bare Ru(0001) against amorphous Si3N4 having 4.3 NH2 and 4.3 NH sites per nm², initial uptake of bis(acetylacetonato)dioxomolybdenum with no inhibitor, precursor at 10 Pa | transition-state theory on optB88-vdW//r²SCAN+rVV10 (no better than guessing on published processes) (remark: r2SCAN+rVV10 missed its lab check on sticking probabilities; first steps on ideal surfaces, not a film's selectivity; one patch of a glass that a learned potential made; the slab has a lower form; this approach missed its lab check on selectivity; uptake on Ru(0001) may be too high; uptake on Si3N4 may be too low) | log10 of the uptake rate on Ru(0001) over that on Si3N4 (150 °C) 0.1 | log10 of the uptake rate on Ru(0001) over that on Si3N4 (250 °C) 0.8 | log10 of the uptake rate on Ru(0001) over that on Si3N4 (350 °C) 1.7